We ran PBEsol on rescaled r2SCAN geometries on boron trapped by the vanadium vacancy in cubic vanadium(IV) carbide [Fm3̄m] (remark: not checked against measurements; run without spin, though r2SCAN would give the crystal moments; the lone vacancy reconstructs, with host C displaced off the lattice sites) and found that its log10 of the vacancies per host atom needed to trap half of the B (100 °C) is -33.1, its log10 of the vacancies per host atom needed to trap half of the B (400 °C) is -18.6 and its log10 of the vacancies per host atom needed to trap half of the B (800 °C) is -11.8. When boron trapped by the aluminum vacancy in cubic gold dialuminide [Fm3̄m] is calculated with PBEsol on rescaled r2SCAN geometries (remark: not checked against measurements; the lowest interstitial has a host atom off its site, which may take a high barrier to reach), the log10 of the vacancies per host atom needed to trap half of the B (100 °C) is -30.4, the log10 of the vacancies per host atom needed to trap half of the B (400 °C) is -16.9 and the log10 of the vacancies per host atom needed to trap half of the B (800 °C) is -10.7. When boron trapped by the silicon vacancy in hexagonal dipalladium silicide [P6̄2m] (energetically most favorable Si site) is calculated with PBEsol on rescaled r2SCAN geometries (remark: not checked against measurements; includes the vacancy's move to another kind of site), the log10 of the vacancies per host atom needed to trap half of the B (100 °C) is -30.0, the log10 of the vacancies per host atom needed to trap half of the B (400 °C) is -16.7 and the log10 of the vacancies per host atom needed to trap half of the B (800 °C) is -10.6. We ran r2SCAN+rVV10 on rescaled r2SCAN geometries on boron trapped by the tungsten vacancy in cubic tungsten mononitride [Pm3̄m] (remark: not checked against measurements) and found that its log10 of the vacancies per host atom needed to trap half of the B (100 °C) is -13.9, its log10 of the vacancies per host atom needed to trap half of the B (400 °C) is -8.5 and its log10 of the vacancies per host atom needed to trap half of the B (800 °C) is -5.9. We ran PBEsol on rescaled r2SCAN geometries on B trapped at a vacancy of Zr in ZrN [Fm-3m] (remark: not checked against measurements) and found that its log10 of the vacancies per host atom needed to trap half of the B (100 °C) is -31.0, its log10 of the vacancies per host atom needed to trap half of the B (400 °C) is -17.3 and its log10 of the vacancies per host atom needed to trap half of the B (800 °C) is -10.9. When B trapped at a vacancy of Nb in Nb4N3 [I4/mmm] (the lowest of the inequivalent Nb sites) is calculated with r²SCAN (remark: not checked against measurements; a site further from the vacancy may bind it more), the log10 of the vacancies per host atom needed to trap half of the B (100 °C) is -2.3, the log10 of the vacancies per host atom needed to trap half of the B (400 °C) is -1.7 and the log10 of the vacancies per host atom needed to trap half of the B (800 °C) is -1.4. We ran r2SCAN+rVV10 on rescaled r2SCAN geometries on boron trapped by the iridium vacancy in tetragonal iridium(IV) oxide [P4₂/mnm] (remark: not checked against measurements) and found that its log10 of the vacancies per host atom needed to trap half of the B (100 °C) is -67.1, its log10 of the vacancies per host atom needed to trap half of the B (400 °C) is -37.5 and its log10 of the vacancies per host atom needed to trap half of the B (800 °C) is -23.8. We ran r²SCAN on boron trapped by the niobium vacancy in cubic columbium carbide [Fm3̄m] (remark: not checked against measurements) and found that its log10 of the vacancies per host atom needed to trap half of the B (100 °C) is -44.1, its log10 of the vacancies per host atom needed to trap half of the B (400 °C) is -24.7 and its log10 of the vacancies per host atom needed to trap half of the B (800 °C) is -15.6.